When CsCl-type TiRu (at 4.5 GPa) is calculated with LDA, the density of states within about 0.2 eV of the Fermi level is 0.259 states/eV per atom and the mean Fermi velocity is 7.659 10⁵ m/s.

We ran LDA on NiSnS3 (R3m, rhombohedral) and found that its density of states within about 0.2 eV of the Fermi level is 0.464 states/eV per atom.

We ran PBE on zirconium nitride (ZrN) (P63/mmc, hexagonal) (-1% biaxial strain in the (0001) plane) and found that its density of states within about 0.2 eV of the Fermi level is 0.283 states/eV per atom, its energy relative to the unstrained cell is 4.588 meV/atom and its mean in-plane stress, positive in tension is -5.750 GPa.

When Ca2CoAg (P4/mmm, tetragonal) is calculated with optB88-vdW, the density of states within about 0.2 eV of the Fermi level is 0.916 states/eV per atom, the mean Fermi velocity is 2.760 10⁵ m/s, the spin polarisation near the Fermi level is -59.64 % and the largest spin moment on one atom is 0.832 μB.

When CoAl4 (I4/m, tetragonal) (+0.8% uniaxial strain along [001]) is calculated with LDA, the density of states within about 0.2 eV of the Fermi level is 0.475 states/eV per atom.

We ran PBEsol on TaNbVN3 (P-6, hexagonal) (remark: doubtful: the k-mesh, or the interpolation on it, may be too coarse) and found that its density of states within about 0.2 eV of the Fermi level is 0.223 states/eV per atom.

We ran PBEsol on TiNbAl6 (Cmmm, orthorhombic) (-1% uniaxial strain along [100]) and found that its density of states within about 0.2 eV of the Fermi level is 0.308 states/eV per atom, its energy relative to the unstrained cell is 1.521 meV/atom and its uniaxial stress, positive in tension is -3.094 GPa.

We ran rev-vdW-DF2 on Pb3Si5 (P3m1, trigonal) (+1.5% shear strain between [11-20] and [1-100]) and found that its density of states within about 0.2 eV of the Fermi level is 0.263 states/eV per atom, its energy relative to the unstrained cell is 0.598 meV/atom and its shear stress is 0.424 GPa.

We ran r2SCAN on La2RuAlO6 (R-3, rhombohedral) (-1% uniaxial strain along [0001]) and found that its density of states within about 0.2 eV of the Fermi level is 0.424 states/eV per atom, its spin polarisation near the Fermi level is -99.89 % and its largest spin moment on one atom is 0.739 μB.

When Hf2Pd (I4/mmm, tetragonal) is calculated with LDA, the density of states within about 0.2 eV of the Fermi level is 0.645 states/eV per atom and the mean Fermi velocity is 4.561 10⁵ m/s.

We ran PBEsol on TaWCo6 (P4/mmm, tetragonal) (-3.6% uniaxial strain along [110]) and found that its density of states within about 0.2 eV of the Fermi level is 0.985 states/eV per atom and its largest spin moment on one atom is 0.000 μB.

When HfZrSe3Te (P3m1, trigonal) (-1.5% biaxial strain in the (0001) plane, other dimensions held) is calculated with rev-vdW-DF2, the density of states within about 0.2 eV of the Fermi level is 0.216 states/eV per atom.